Task: estimate the PBEsol result for LaBiAl2O6 in I-42m.
Answer: calculated smallest direct gap 2.590 eV

Task: estimate the PET-OMat-S (machine-learned potential) result for VZrC2 in C2/m.
Answer: lowest zone-center optical phonon frequency (negative if imaginary) 109.3 cm^-1